Simulation summary

1. m-ZrO2 (110) slab in vacuum (P21/c, 8 cation layers), bare slab subjected to a biaxial strain of +1.5%: one-shot HSE06 on r2SCAN+rVV10 orbitals and geometries (remark: this method missed its lab check; the k-mesh can miss a band edge) ionisation energy (from the bulk band edge, mean of both faces) 6.79 eV
2. vacuum-separated Hf0.5Zr0.5O2 (110) slab containing 6 cation planes and constructed from the tetragonal structure (space group P42/nmc), planes indexed in a 3.6 × 3.6 × 5.2 Å lattice, alternating hafnium and zirconium planes, NH replacing oxygen at 2 site(s) per 26 Å² on each face: HSE06 on r2SCAN+rVV10 geometries (remark: this method missed its lab check; it may have no barrier to the lower form; sensitive to the arrangement of H; only metastable; the k-mesh can miss a band edge) ionisation energy (from the bulk band edge, mean of both faces) 6.70 eV
3. freestanding HfO2 membrane with (010) faces and 6 cation layers, derived from the polar oIII polymorph (Pca2_1), polar axis along c, 1 HCl adsorbed on each surface per 26 Å² cell: one-shot HSE06 on r2SCAN+rVV10 orbitals and geometries (remark: this method missed its lab check; sensitive to the arrangement of H; the k-mesh can miss a band edge) ionisation energy (from the bulk band edge, mean of both faces) 9.28 eV